{"compound": "Ni_Al substitutional defect at the (112) symmetric [11̄0]-tilt grain boundary in θ-CuAl₂", "system": "substituting on the most compressed Al site, one solute atom per 0.83 nm²", "method": "r2SCAN meta-GGA", "remark": "not checked against measurements", "solute binding energy relative to a substitutional site in bulk CuAl₂, negative if bound [eV]": -1.04}